First-principles data

According to r2SCAN, the nonpolar orthorhombic Pbcn polymorph of HfO2 at an Zr cation fraction of 25% (zero external stress, random alloy modelled by one Hf24Zr8O64 SQS) has a shortest lattice parameter of the pseudocubic cell of 4.924 Å, an intermediate pseudo-cubic cell parameter of 5.226 Å and a largest pseudocubic lattice parameter of 5.738 Å.